half-monolayer (2×1) phase of O in triply coordinated sites on Mo(110), C atom (bonded to O and 2 C; one of 2 alike) of intact adsorbed acetylacetone (enol), surface concentration Γ = 0.89 nm⁻² by r2SCAN on r2SCAN+rVV10 geometries (remark: at best metastable, as a reacted form is lower) → Bader effective charge of carbon in the ground state 0.63 e, Bader atomic charge q(C) in the core-hole final state, hole charge counted -0.49 e, ΔN_Bader of the adsorbate (core-hole state minus ground state, overestimates charge transfer) 1.08
bare Si(100), with buckled dimers (p(2×2)), C atom (in C2H6B; bonded to 3 H and B; one of 2 alike) of reacted BMe3 (split into C2H6B (on Si) and CH3 (on Si)), coverage 0.85 per nm² by r2SCAN on r2SCAN+rVV10 geometries (remark: other products may be lower) → Bader effective charge of carbon in the ground state -0.73 e, Bader atomic charge q(C) in the core-hole final state, hole charge counted -1.42 e, ΔN_Bader of the adsorbate (core-hole state minus ground state, overestimates charge transfer) 0.34
bare Ru(0001) slab, C atom (in C2H5S; bonded to 3 H and C) of the adsorbed product of the step EtSH → SEt* + H* (EtSH dissociates at a bond to H), surface concentration Γ = 0.99 nm⁻² by r2SCAN on r2SCAN+rVV10 geometries (remark: the product may have lower forms) → Bader effective charge of carbon in the ground state -0.03 e, Bader atomic charge q(C) in the core-hole final state, hole charge counted -1.11 e, ΔN_Bader of the adsorbate (core-hole state minus ground state, overestimates charge transfer) 0.49
AlN (10-10) face with all top aluminum sites singly occupied by NH2 and all top nitrogen sites singly occupied by hydrogen, C atom (in C4H10Al; bonded to 2 H, C and Al; one of 2 alike) of the adsorbed product of the step N-H* + AlEt3 → N-AlEt2* + C2H6, surface concentration Γ = 1.08 nm⁻² by r2SCAN on r2SCAN+rVV10 geometries (remark: the product may have lower forms) → Bader effective charge of carbon in the ground state -0.56 e, Bader atomic charge q(C) in the core-hole final state, hole charge counted -1.28 e, ΔN_Bader of the adsorbate (core-hole state minus ground state, overestimates charge transfer) 0.14
gaseous tris(isopropylcyclopentadienyl)lanthanum (La(iPrCp)3), C atom (bonded to H and 3 C; one of 3 alike), free gas-phase molecule by r2SCAN on r2SCAN+rVV10 geometries → Bader effective charge of carbon in the ground state 0.10 e, Bader atomic charge q(C) in the core-hole final state, hole charge counted -1.04 e, full span of initial-state C 1s XPS shifts within the set of like atoms (highest − lowest) 0.19 eV
unfunctionalized (10-10) face of ZnO in the wurtzite structure, C atom (in C2H6N; bonded to 3 H and N; one of 4 alike) of the adsorbed product of the step Hf(NMe2)3* → Hf(NMe2)2* + NMe2* (earlier: Hf(NMe2)4 dissociates at its bond to NMe2), surface concentration Γ = 0.75 nm⁻² by r2SCAN on r2SCAN+rVV10 geometries (remark: the product may have lower forms) → Bader effective charge of carbon in the ground state 0.30 e, Bader atomic charge q(C) in the core-hole final state, hole charge counted -0.76 e, ΔN_Bader of the adsorbate (core-hole state minus ground state, overestimates charge transfer) 0.18, full span of initial-state C 1s XPS shifts within the set of like atoms (highest − lowest) 0.24 eV
bare Rh(111), C atom (in C2H6NSi; bonded to 3 H and N; one of 2 alike) of reacted SiH3(NMe2) (split into C2H6NSi (on Rh) and 3 × H (on Rh)), coverage 1.01 per nm² by r2SCAN on r2SCAN+rVV10 geometries (remark: other products may be lower) → Bader effective charge of carbon in the ground state 0.36 e
dehydrated amorphous SiO2 with strained, exposed Si sites and 1.4 free OH/nm², C atom (bonded to 3 H and C; one of 3 alike) of intact adsorbed tBuCOOH, surface concentration Γ = 0.69 nm⁻² by r2SCAN on r2SCAN+rVV10 geometries (remark: one small patch, and a learned potential made the glass; the surface is metastable, as it has a lower form; at best metastable, as a reacted form is lower) → Bader effective charge of carbon in the ground state 0.03 e, Bader atomic charge q(C) in the core-hole final state, hole charge counted -1.10 e, ΔN_Bader of the adsorbate (core-hole state minus ground state, overestimates charge transfer) 0.07, full span of initial-state C 1s XPS shifts within the set of like atoms (highest − lowest) 0.23 eV